{"compound": "Nb2Ti3Cu4", "space_group": "P-3m1", "method": "DFT-PBEsol", "lowest zone-centre optic mode frequency (negative when imaginary) [cm⁻¹]": 44.54}
{"compound": "ordered Ga0.5Al0.5P", "space_group": "C2/m", "method": "PET-OMAD-S+D3(BJ) (machine-learned potential)", "ΘD (elastic) [K]": 421.2}
{"compound": "NbZrO4", "space_group": "R-3m", "method": "DFT-r2SCAN", "calculated density [g/cm^3]": 6.456, "lattice constant a [Å]": 3.565, "mean bond length between the Nb site and its 8 nearest neighbours [Å]": 2.162}
{"compound": "η-Sn4Au", "space_group": "Ccce", "system": "[001], [100] shear strain component = +5.4%", "method": "vdW-DF3-opt2", "electronic DOS in a window of about ±0.2 eV centered on the Fermi energy [states/eV per atom]": 0.453}
{"compound": "WMo2Si3C6", "space_group": "P3m1", "method": "vdW-DF3-opt1", "formation energy from the elements [eV per atom]": 0.13}
{"compound": "Ba3SrGe2O8", "space_group": "Amm2", "system": "+3% shear strain between [100] and [010]", "method": "WC", "calculated VBM–CBM gap [eV]": 2.46}
{"compound": "manganese aluminum", "space_group": "P4/mmm", "system": "all spins aligned parallel", "measured": "MnAl (τ (L1_0), P4/mmm): density = 5.2 g/cm³; MnAl (τ, tetragonally distorted CsCl type, P4/mmm): a = 2.77, c = 3.54 Å", "method": "DFT-PBEsol", "lattice constant a [Å]": 2.729, "unit cell dimension c [Å]": 3.423, "calculated density [g/cm^3]": 5.336, "mean NN distance [Å]": 2.579}
{"compound": "Zn3Hg2Se4Te", "space_group": "Imm2", "method": "Stillinger-Weber (force field)", "polycrystalline shear modulus in the Voigt-Reuss-Hill approximation [GPa]": 22.87, "isotropic Young's modulus in the Voigt–Reuss–Hill (VRH) scheme [GPa]": 60.94, "Poisson's ratio νH in the Hill approximation": 0.332, "longitudinal wave velocity of the polycrystalline aggregate [km s⁻¹]": 3.690, "isotropic aggregate VS [km s⁻¹]": 1.849, "ΘD (elastic) [K]": 208.9}
{"compound": "Ni7Ta", "space_group": "Fm-3m", "system": "uniaxial strain ε = +3% along [110]", "method": "DFT-r2SCAN", "magnetic moment [μB per atom]": 0.29}
{"compound": "AlMg2LiSe4", "space_group": "I-4", "method": "DFT-HSE06", "mean atomic volume [Å³ per atom]": 24.7}
{"compound": "InGa4Al2Sb7", "space_group": "R3m", "system": "-1.5% biaxial strain in the (0001) plane", "method": "DFT-r2SCAN", "calculated min. direct gap [eV]": 0.294}
{"compound": "MgRb2Br2Cl2", "space_group": "I4/mmm", "method": "r2SCAN+SOC", "average electron effective mass [m_0]": 0.38}